| Compound | Symmetry | Case | Theory | Remark | log₁₀ c_v for 50% S trapping at 100 °C (c_v in vacancies per host atom) | log₁₀ c_v for 50% S trapping at 400 °C (c_v in vacancies per host atom) | log₁₀ c_v for 50% S trapping at 800 °C (c_v in vacancies per host atom) |
|---|---|---|---|---|---|---|---|
| RuO2 | P4_2/mnm | S at a vacancy trap on the O sublattice | r²SCAN+rVV10 on rescaled r²SCAN geometries | not checked against measurements; run without spin, though r2SCAN would give the crystal moments | -62.9 | -35.0 | -22.1 |
| TaC | Fm-3m | S at a vacancy trap on the Ta sublattice | r2SCAN | not checked against measurements; the small cell strains the interstitial, raising its energy | -56.3 | -31.5 | -20.0 |